Simulation summary

1. free-standing (101) slab of polar orthorhombic (Pca21) HfO₂ with 8 cation layers, polarization along c, 1 NH₂⁻ adsorbed on the positive surface and 1 H⁺ on the negative surface per 36 Å² cell: one-shot HSE06 on r2SCAN+rVV10 orbitals and geometries (remark: not checked against measurements; the bare film is only metastable) energy of reaction of the pristine film with NH₃, per charge pair formed on its faces (negative if exothermic) -2.432 eV
2. amorphous indium zinc oxide with an atomic In:Zn ratio of 1:1, O atom (of a hydroxyl; neighbours Zn at 2.07 Å (which has 4 O), Zn at 2.07 Å (4 O), Zn at 2.07 Å (4 O); H at 0.987 Å; 0.99 Å from the defect) at interstitial H (charge +1; as a hydroxyl; nearest metals Zn at 2.3 Å, Zn at 2.3 Å, Zn at 2.6 Å, Zn at 2.9 Å and In at 3.0 Å), 1 eV broadening, energies calibrated against the measured ZnO peak: r2SCAN with a full core hole (remark: such values missed their lab check; a learned potential made the glass) onset energy of the oxygen K-edge NEXAFS spectrum at the 0.25 Mb level 533.68 eV, O K-edge absorption centroid position in the 528–548 eV window 539.36 eV, O K-edge NEXAFS peak position (1st of 2) 538.0 eV, energy of the 2nd of 2 maxima in the oxygen K-edge X-ray absorption spectrum 544.0 eV
3. hydroxylated α-Al2O3(1-102), with 4.1 terminal OH and 4.1 bridging OH per nm², band of the Al-O stretch of OH bonded to Al (5 modes per cell), 1.2 nm² cell: r2SCAN+rVV10 (remark: not checked against measurements) IIR per cell (E ⊥ surface) 180 km/mol
4. RuAl(110) slab with Al/Ru termination carrying adsorbed Al(CH₃CH(CH₂)CH₃)Cl₂: detailed balance with unit sticking on rev-vdW-DF2 (remark: this method missed its lab check on binding energies) log10(k_des/s⁻¹) at 200 °C -8.5, log10(k_des/s⁻¹) at 300 °C -3.8, log10(k_des/s⁻¹) at 400 °C -0.5